First-principles data

- ZrRu2Ge2 in I4/mmm: HSE06 near-Fermi-level density of states (DOS, window half-width ≈ 0.4 eV) 0.280 states/eV per atom, modulus of rigidity (Hill average) 71.41 GPa, Young's modulus (Voigt–Reuss–Hill average) 190.3 GPa, C11 279.1 GPa, C12 149.3 GPa, C13 134.9 GPa
- PdSn2 in Fm-3m, neutral Pd monovacancy, 24-site supercell: r²SCAN (remark: doubtful) near-Fermi-level density of states (DOS, window half-width ≈ 0.4 eV) 0.357 states/eV per atom